Simulation summary

Within r²SCAN+rVV10, antipolar orthorhombic (Pbca) HfO2 with Ba on 6.25% of the cation sites and compensating vacancies on 3.12% of the O sites (clamped to the polar phase's (001) plane at -2% biaxial strain, in its own lowest orientation, one quasi-random Hf30Ba2O62 cell) is found to have a Bader charge of Ba (average) of 1.53 e, a Bader charge of Hf (average) of 2.72 e and a Bader charge of O (average) of -1.36 e.

barium and molybdenum co-doped HfO2, antipolar orthorhombic phase (Pbca), at 6.25% and 6.25% of cation sites, respectively (fully relaxed, single Hf28Ba2Mo2O64 SQS) was studied in r²SCAN+rVV10, where its Bader charge of Ba (average) equals 1.54 e, its Bader charge of Hf (average) equals 2.72 e, its Bader charge of Mo (average) equals 2.85 e and its Bader charge of O (average) equals -1.33 e.